monoclinic Ag2HgGeSeTe3 in Cm, no. 8, (010) facet, 8.9 Å slab
functional: PBEsol
ionization potential: 5.20 eV

LaYAg2O2 in Imma
functional: SevenNet-l3i5 (machine-learned potential)
atomic volume: 21.2 A^3/atom

monoclinic ordered LaIn0.5Ga0.5O3 in P21/c, no. 14
functional: SevenNet-l3i5 (machine-learned potential)
transverse acoustic velocity v_T in polycrystalline form: 2.973 km/s
Debye temperature from elastic wave velocities: 417.6 K

Sn3Ge8Si3 in P1
functional: r2SCAN
near-Fermi-level density of states (DOS, window half-width ≈ 0.4 eV): 0.055 states/eV per atom

Nb2TiSe6, two-dimensional (2D) nanosheet
functional: LDA
near-Fermi-level density of states (DOS, window half-width ≈ 0.4 eV): 0.567 states/eV per atom

cubic MnNi2Zn in Fm-3m, no. 225, (110) facet, 4.0 Å slab
functional: HISS
net magnetic moment μ: 1.45 Bohr magnetons per atom

trigonal Hf2ZrSiC4 in P3m1, no. 156, (11-20) facet, 7.0 Å slab
functional: HSE12s
remark: doubtful: it includes the strain energy of another functional's geometry
γ_surf: 1.77 J/m²

orthorhombic calcium silicon nitride (CaSiN2) in Pna21, no. 33, Ge(N) (site 2 of 2), site fraction 1/16
functional: HSE06
remark: doubtful: it includes the strain energy of another functional's geometry
substitution energy E_sub: 5.55 eV

cubic Pd3In in Pm-3m, no. 221, W(In), site fraction 1/8
functional: PBEsol
near-Fermi-level density of states (DOS, window half-width ≈ 0.4 eV): 0.605 states/eV per atom

rhombohedral Sc2Fe3Ir in R-3m, no. 166, Ir(Fe)⁰, calculated in a cell of 24 atoms
functional: LDA
near-Fermi-level density of states (DOS, window half-width ≈ 0.4 eV): 0.952 states/eV per atom
spin polarization P close to the Fermi level: -16.12 %
total spin magnetic moment of the cell: 20.54 μ_B
maximum local spin moment: 2.065 μ_B

Mn2CoAl in F-43m, Rh substituting for Co, 1 in 8
functional: r2SCAN+rVV10
substitution energy E_sub: -1.08 eV

monoclinic Ti2Sn3S4Se6 in Cm, no. 8, two-dimensional (2D) nanosheet, 2 ML
functional: HISS
remark: doubtful
conduction band minimum below the vacuum level: 5.41 eV